DFT results

When an O atom (bonded to 2 In and 1 Ga at 1.82 to 2.15 Å) in amorphous In-Ga-Zn-O (In:Ga:Zn = 4:2:3) (defect-free quenched configuration #4) is calculated with LAK on r²SCAN geometries (remark: such values missed their lab check; a learned potential made the glass), the quadrupole coupling C_Q of ¹⁷O is 4.07 MHz.
We ran DFT (r2SCAN) on the 24 In atoms in amorphous InGaZnO4 of low density (5.24 g/cm³) (defect-free, quenched sample 6) (remark: such values missed their lab check, which had only other elements; a learned potential made the glass) and found that its mean size of the quadrupole coupling C_Q of ¹¹⁵In (over all) is 218 MHz, its mean size of the quadrupole coupling C_Q of ¹¹⁵In (over the 16 bonded to 5 O) is 238 MHz and its mean size of the quadrupole coupling C_Q of ¹¹⁵In (over the 8 bonded to 6 O) is 178 MHz.